Calculated properties

| compound | symmetry | case | theory | result |
|---|---|---|---|---|
| ScHf2NbC4 | P2/m | - | BEEF-vdW | V/N 12.2 Å3/atom |
| orthorhombic LaTiO3 | - | +6.75% shear strain between [010] and [001] | MS-PBEl | D(E) averaged from about 0.4 eV below to about 0.4 eV above E_F 0.453 states/eV per atom |